{"compound": "Bi2GeSe2Te2", "space_group": "Imm2", "method": "PET-OMAD-S (machine-learned potential)", "average volume per atom [Å^3/atom]": 30.0}
{"compound": "TiSiO4", "space_group": "C2", "method": "DFT-PBEsol", "remark": "doubtful", "harmonic average of the effective mass of holes over crystal directions [m_0]": 1.681}
{"compound": "HfO6Pb2Zr", "space_group": "P4/mmm", "method": "DFT-r2SCAN", "average volume per atom [Å^3/atom]": 14.1}
{"compound": "O3-potassium chromium disulfide", "system": "(0001)-plane biaxial strain: -1.2%", "method": "SevenNet-0 (machine-learned potential)", "energy difference ΔE with respect to the unstrained lattice [meV per atom]": 2.053, "mean in-plane stress σ∥ (positive = tensile) [GPa]": -1.341}
{"compound": "chalcopyrite copper aluminum ditelluride", "system": "uniaxial strain ∥ [110]: +1.2%", "method": "DFT-PBE", "remark": "without LO-TO splitting", "maximum zone-center phonon frequency (no LO-TO splitting) [1/cm]": 304}
{"compound": "Li2NbO6Os", "space_group": "R3", "method": "SevenNet-0 (machine-learned potential)", "average volume per atom [Å^3/atom]": 10.7}
{"compound": "NaLaAg10", "space_group": "P6/mmm", "method": "PET-OMat-S (machine-learned potential)", "lowest Γ-point phonon frequency excluding acoustic modes (imaginary reported as negative) [1/cm]": 32.16}
{"compound": "Ga3InSb4", "space_group": "R3m", "system": "at 4 GPa", "method": "DFT-HSE06", "calculated Eg (direct) [eV]": 0.580, "measured": "Ga0.75In0.25Sb (alloy, F-43m) at ambient pressure: band gap 0.5 eV (polycrystal, 300 K, electrical and optical)"}
{"compound": "L12 AuCu3", "space_group": "Pm-3m", "method": "DFT-PBEsol", "remark": "without LO-TO splitting", "maximum zone-center phonon frequency (no LO-TO splitting) [1/cm]": 226}
{"compound": "AgMg", "space_group": "Pm-3m", "system": "in the unit cell of YAg", "method": "DFT-r2SCAN", "remark": "without LO-TO splitting", "maximum zone-center phonon frequency (no LO-TO splitting) [1/cm]": 98}
{"compound": "SnPb3S4", "space_group": "Cmmm", "system": "at 6 GPa", "method": "CHGNet 0.3.0 (machine-learned potential)", "remark": "without LO-TO splitting", "maximum zone-center phonon frequency (no LO-TO splitting) [1/cm]": 274}
{"compound": "AsNb2P3Ta2", "space_group": "Pmm2", "system": "ε = +2.4% along [100], all other strain components zero", "method": "DFT-PBEsol", "remark": "doubtful: the k-mesh, or the interpolation on it, may be too coarse", "density of electronic states g(E) within roughly 0.2 eV on either side of the Fermi level [states/eV per atom]": 0.122}